According to r2SCAN+rVV10, a parallel-plate capacitor of wurtzite-type Al0.75Sc0.25N(0001) with both V(110) plates grounded (8 cation planes thick, ordered alloy with zigzag chains of the rarer cation, bcc V strained to fit the film, single domain, at the interface that the polarization points away from) (remark: not checked against measurements; the electrode is strained by up to 5.3%; an interface reacted) has a density of atomic contacts across the interface between film-side N and electrode-side V of 34.8 per nm², a shortest N(film)–V(electrode) distance of 1.85 Å, a mean separation of film N and electrode V atoms in contact across the interface of 2.08 Å, a density of atomic contacts across the interface between film-side Al and electrode-side V of 25.1 per nm², a shortest Al(film)–V(electrode) distance of 2.48 Å and a mean separation of film Al and electrode V atoms in contact across the interface of 2.82 Å.